DFT results

Task: estimate the HSEsol result for Nb5Ag (Cmmm) (-3% uniaxial strain along [100]).
Answer: N(E) within ~0.2 eV of E$_{F}$ 0.742 states/eV per atom

Q: What does GGA-PBEsol give for V3GaO6 (R3) (on the lattice of ScV3O6)?
A: The magnetic moment per atom is 0.60 μB/atom.

Q: What does r2SCAN+rVV10 give for CaRhMnSi2 (I-4m2)?
A: The formation energy is -0.76 eV per atom.

Task: estimate the GGA-PBEsol result for RhNaRb$_{2}$I$_{4}$Br$_{2}$ (C2/m, no. 12) (pressure: 2 GPa).
Answer: average volume per atom 31.6 Å3/atom